DFT results

LDA gives monoclinic ordered Sc0.5Al0.25In0.25N [Cm, #8] (remark: doubtful: it includes the strain energy of another functional's geometry) an E_mix (ref. ScInN2 and ScAlN2, both C2/m) of 26.32 meV atom⁻¹.

r2SCAN predicts that monoclinic Ti2Ta2NbVSi12 [C2, #5] has a D(E) averaged from about 0.4 eV below to about 0.4 eV above E_F of 0.274 states/eV per atom and an E_mix (ref. TiTaVSi6 and TiTaNbSi6, both P2) of 1.834 meV atom⁻¹.